DFT results

When NH3* → NH2* + H* on Mo(110) precovered with 7.1 NH/nm² (surface cell area 1.12 nm²) is calculated with optB88-vdW//rev-vdW-DF2 (remark: the same calculation in rev-vdW-DF2 missed its lab check on clean surfaces' barriers; the layer has a lower arrangement that the search missed; counts from the reactant's rearranged layer; the search may have missed a lower arrangement of the layer; any barrier to entering the layer is left out), the TS energy vs. gas-phase reactant is -0.05 eV.